First-principles data

homogeneous gas reaction RhCl3 + SiHCl → Rh(SiHCl2)Cl2 (bond insertion); ωB97X-D3(BJ) (remark: a ground state's spin is unsure); product Rh-Cl distance for the bond that was broken: 3.37 Å; Mayer bond index for the cleaved Rh-Cl bond in the product: 0.07; length of the newly formed Rh–Si bond in the product: 2.22 Å; Mayer bond order of the new Rh-Si bond in the product: 1.04; length of the newly formed Si–Cl bond in the product: 2.04 Å; Mayer bond order of the new Si-Cl bond in the product: 1.16
RhCl3 + PH3 → Rh(PH2)Cl2 + HCl TS (protolysis, gas phase), triplet path; ωB97X-D3(BJ); breaking rhodium–chlorine bond distance: 2.51 Å; Mayer bond order of the breaking Rh–Cl bond: 0.58; breaking hydrogen–phosphorus bond distance: 1.72 Å; Mayer bond order of the breaking H–P bond: 0.43; forming Rh–P bond length: 2.22 Å; Mayer bond order of the forming Rh-P bond: 1.08